Simulation summary

Nb4VRu (P4/mmm), Pd at the Ru position, 1 in every 4 substituted | DFT-r2SCAN | a-axis lattice constant: 3.215 angstrom | lattice constant c: 9.621 angstrom | average of the 8 shortest interatomic distances from the doping site: 2.794 angstrom | volumetric strain based on volume per atom: 0.589 %
MgBi2O6 (P42/mnm), Sb at the Bi position, 6.25% Sb doping | DFT-HSE06 | a-axis lattice constant: 4.820 angstrom | lattice constant c: 9.652 angstrom | average of the 6 shortest interatomic distances from the doping site: 1.995 angstrom | volumetric strain based on volume per atom: -0.772 %
LaTa2N4 (Cmcm), Lu at the La position, 1 in every 6 substituted | DFT-r2SCAN | a-axis lattice constant: 3.179 angstrom | lattice parameter b: 10.29 angstrom | lattice constant c: 10.52 angstrom | average of the 6 shortest interatomic distances from the doping site: 2.413 angstrom | volumetric strain based on volume per atom: -1.200 %
In6GaP4As3 (Cm), Sn at the As position (next to 4 In), 1 in every 9 substituted | DFT-r2SCAN | a-axis lattice constant: 7.268 angstrom | lattice parameter b: 4.196 angstrom | lattice constant c: 24.34 angstrom | average of the 4 shortest interatomic distances from the doping site: 2.737 angstrom | volumetric strain based on volume per atom: 1.075 %
Ag3F8 (P21/c), Hg at the Ag position (site 1 of 2), 16.7% Hg doping | DFT-PBEsol (remark: doubtful) | a-axis lattice constant: 5.151 angstrom | lattice constant c: 7.789 angstrom | volumetric strain based on volume per atom: 1.402 %
AcOH (F-43m) | DFT-HSE06 | a-axis lattice constant: 5.881 angstrom | ρ_calc: 7.970 g/cm^3 | average distance from each atom to its closest neighbor: 2.546 angstrom | closest atom–atom distance: 2.546 angstrom
Sc4Sn2N (I4/mmm) | DFT-r2SCAN | a-axis lattice constant: 4.375 angstrom | lattice constant c: 14.94 angstrom | ρ_calc: 5.007 g/cm^3 | average distance from each atom to its closest neighbor: 2.453 angstrom | mean Sn–neighbor distance (9 nearest neighbors): 3.079 angstrom
CaAuBi (Cmc21), Cd at the Au position, 1 in every 8 substituted | DFT-r2SCAN (remark: doubtful: the cells may differ in a second way, such as a distortion that only some of them made, so their differences needn't come from the stated change) | a-axis lattice constant: 4.778 angstrom | lattice parameter b: 8.328 angstrom | lattice constant c: 8.227 angstrom | volumetric strain based on volume per atom: 4.138 %
Pb6Se5Te (Pmmm), Br at the Se position (site 2 of 3), 1 in every 20 substituted | DFT-r2SCAN | a-axis lattice constant: 4.420 angstrom | lattice parameter b: 6.274 angstrom | lattice constant c: 13.26 angstrom | average of the 6 shortest interatomic distances from the doping site: 3.291 angstrom | volumetric strain based on volume per atom: 0.699 %
PtAuAl4 (P4/mmm) | DFT-r2SCAN | a-axis lattice constant: 4.207 angstrom | lattice constant c: 5.973 angstrom
Ni5Al3 (Cmmm) | DFT-r2SCAN | a-axis lattice constant: 6.551 angstrom | lattice parameter b: 7.415 angstrom | lattice constant c: 3.731 angstrom | ρ_calc: 6.861 g/cm^3 | average distance from each atom to its closest neighbor: 2.428 angstrom | mean Al–neighbor distance (12 nearest neighbors): 2.540 angstrom [experiment: density = 6.7 g/cm³]
Sc3PdAg3O8 (C2/m), Cu at the Ag position (site 2 of 2), 1 in every 6 substituted | DFT-r2SCAN | a-axis lattice constant: 10.97 angstrom | lattice parameter b: 6.283 angstrom | lattice constant c: 7.425 angstrom | average of the 2 shortest interatomic distances from the doping site: 1.856 angstrom | volumetric strain based on volume per atom: -1.283 %
Hf3TaAl2C2 (P3m1) | DFT-r2SCAN | a-axis lattice constant: 3.205 angstrom | lattice constant c: 14.27 angstrom
Li2PbGeCl6 (R3) | DFT-r2SCAN | a-axis lattice constant: 6.879 angstrom | lattice constant c: 18.18 angstrom
kawazulite (Bi2Te2Se), Ir at the Bi position, 1 in every 14 substituted | r²SCAN+rVV10 | a-axis lattice constant: 4.278 angstrom | lattice constant c: 30.62 angstrom | average of the 6 shortest interatomic distances from the doping site: 2.630 angstrom | volumetric strain based on volume per atom: -1.917 %
In2GaAlN4 (P-42m), Sn at the Ga position, 1 in every 4 substituted | DFT-r2SCAN | a-axis lattice constant: 4.723 angstrom | lattice constant c: 4.803 angstrom | average of the 4 shortest interatomic distances from the doping site: 2.099 angstrom | volumetric strain based on volume per atom: 2.481 %